| compound | space group | system | lab value | functional | remark | result |
|---|---|---|---|---|---|---|
| Rh2AgSi | P4/mmm | - | - | DFT (r2SCAN) | - | lattice constant a 2.869 Å; lattice constant c 6.832 Å |
| La2CoPd3Ge4 | P4mm | Ca substituting for La (18-fold site), 1 in 8 | - | DFT (r2SCAN) | - | lattice constant a 4.326 Å; lattice constant c 9.928 Å; mean distance from the doped site to its 18 nearest neighbours 3.290 Å; change in volume per atom -0.550 % |
| 2H-barium nickelate | - | point defect Ca(Ba), 1/6 substitution | - | hybrid DFT (HSE06) | - | lattice constant a 5.575 Å; lattice constant c 4.770 Å; mean distance from the doped site to its 12 nearest neighbours 2.841 Å; change in volume per atom -2.561 % |
| YIrAl4Si2 | No. 123 | point defect Zn(Al), 1/16 substitution | - | DFT (r2SCAN) | - | lattice constant a 4.150 Å; lattice constant c 8.193 Å; mean distance from the doped site to its 9 nearest neighbours 2.751 Å; change in volume per atom -0.143 % |
| rock-salt chromium mononitride | - | - | a = 4.14 Å (X-ray diffraction), density = 6.14 g/cm³ (cubic, theoretical density) | DFT (r2SCAN) | not the ground state | lattice constant a 4.191 Å; density 5.955 g/cm³; mean distance to the nearest neighbour 2.096 Å; shortest distance between two atoms 2.096 Å |
| SrMg2Bi2 | No. 12 | - | - | DFT (r2SCAN) | - | lattice constant a 7.085 Å; lattice constant b 6.162 Å; lattice constant c 7.595 Å; density 5.742 g/cm³; mean distance to the nearest neighbour 3.025 Å; β of the conventional cell 104.8 ° |
| BaNb4O6 | No. 123 | point defect Sn(Nb) (5-fold site), 1/16 substitution | - | DFT (r2SCAN) | - | lattice constant a 4.207 Å; lattice constant c 8.198 Å; mean distance from the doped site to its 5 nearest neighbours 2.152 Å; change in volume per atom 0.518 % |
| MgNi2In4 | No. 166 | - | - | DFT (r2SCAN) | - | lattice constant a 4.320 Å; lattice constant c 26.93 Å; density 6.880 g/cm³; mean distance to the nearest neighbour 2.646 Å; shortest distance between two atoms 2.631 Å |
| Pd3NiSe8 | No. 12 | - | - | r2SCAN+D3(BJ) | - | lattice constant a 9.776 Å; lattice constant b 7.398 Å; lattice constant c 8.040 Å |
| ZrPt12In3 | P4/mmm | Ga substituting for In (site 2 of 2), 1 in 6 | - | DFT (r2SCAN) | - | lattice constant a 4.009 Å; lattice constant c 15.97 Å; mean distance from the doped site to its 12 nearest neighbours 2.805 Å; change in volume per atom -0.899 % |
| In2GaAl3Sb6 | P1 | Pb substituting for Al (site 1 of 2), 1 in 9 | - | DFT (r2SCAN) | - | lattice constant a 6.348 Å; lattice constant b 7.763 Å; lattice constant c 8.945 Å; mean distance from the doped site to its 4 nearest neighbours 2.965 Å; change in volume per atom 2.337 % |
| ordered ZnS0.25Te0.75 | No. 8 | point defect Al(Zn) (site 4 of 4), with 25% aluminum | - | DFT (r2SCAN) | - | lattice constant a 13.61 Å; lattice constant b 4.485 Å; lattice constant c 7.201 Å; mean distance from the doped site to its 4 nearest neighbours 2.589 Å; change in volume per atom 3.181 % |
| Ca3AlO | Pm-3m | Ta substituting for Ca, 1 in 24 | - | DFT (r2SCAN) | - | lattice constant a 4.790 Å; mean distance from the doped site to its 2 nearest neighbours 2.051 Å; change in volume per atom -2.090 % |
| rhombohedral LaCuO3 | - | point defect Cl(Cu), 1/8 substitution | - | DFT (r2SCAN) | - | lattice constant a 5.527 Å; lattice constant c 13.21 Å; mean distance from the doped site to its 6 nearest neighbours 1.725 Å; change in volume per atom 1.537 % |
| BaNaSeF | P4/nmm | - | - | hybrid DFT (HSE06) | - | lattice constant a 4.426 Å; lattice constant c 9.940 Å; density 4.406 g/cm³; mean distance to the nearest neighbour 2.768 Å; mean distance from Se to its 4 nearest neighbours 2.879 Å |
| HfNb4MoN6 | No. 146 | point defect P(N) (site 1 of 2), 1/24 substitution | - | DFT (r2SCAN) | - | lattice constant a 5.188 Å; lattice constant c 16.87 Å; mean distance from the doped site to its 6 nearest neighbours 2.351 Å; change in volume per atom 2.168 % |
| Sc2IrCu | No. 123 | - | - | DFT (r2SCAN) | - | lattice constant a 4.593 Å; lattice constant c 3.169 Å |
| chalcopyrite CdSnP2 | I-42d | Se substituting for Sn, 1 in 8 | - | hybrid DFT (HSE06) | - | lattice constant a 5.936 Å; lattice constant c 11.59 Å; mean distance from the doped site to its 4 nearest neighbours 2.530 Å; change in volume per atom 0.101 % |
| Mg2Ga2Al3 | No. 12 | point defect In(Ga), 1/8 substitution | - | DFT (r2SCAN) | - | lattice constant a 9.527 Å; lattice constant b 4.049 Å; lattice constant c 6.748 Å; mean distance from the doped site to its 9 nearest neighbours 2.872 Å; change in volume per atom 1.994 % |
| V3W3Mo | No. 2 | - | - | DFT (r2SCAN) | - | lattice constant a 5.140 Å; lattice constant b 6.706 Å; lattice constant c 6.707 Å; density 12.90 g/cm³; mean distance to the nearest neighbour 2.641 Å; shortest distance between two atoms 2.627 Å |
| Sc4NS | No. 12 | point defect P(S), 1/6 substitution | - | DFT (r2SCAN) | - | lattice constant a 10.98 Å; lattice constant b 3.388 Å; lattice constant c 6.062 Å; mean distance from the doped site to its 6 nearest neighbours 2.517 Å; change in volume per atom 0.520 % |
| In3S4 | I41/amd | - | - | DFT-PBEsol | - | lattice constant a 7.789 Å; lattice constant c 10.93 Å |
| TiSi3C4 | Amm2 | - | - | DFT (r2SCAN) | - | lattice constant a 3.132 Å; lattice constant b 6.314 Å; lattice constant c 8.919 Å |
| LaPt2SnP | No. 67 | point defect As(P), 1/6 substitution | - | DFT (r2SCAN) | - | lattice constant a 6.408 Å; lattice constant b 6.404 Å; lattice constant c 10.05 Å; mean distance from the doped site to its 4 nearest neighbours 2.548 Å; change in volume per atom 0.760 % |